First-principles data

## W single atom on a free-standing 1H-MoTe2 monolayer with a single O-for-Te substitution in the top Te layer
r2SCAN+rVV10 results
remark: this method missed its lab check; the top is a crossing of two electronic states
saddle-point energy for passing through, measured from the free-atom limit: -0.82 eV
saddle-point energy for W permeation through the sheet, relative to bulk W: 7.54 eV
energy relative to an adatom on the pristine sheet at the transition state for passing through: 0.83 eV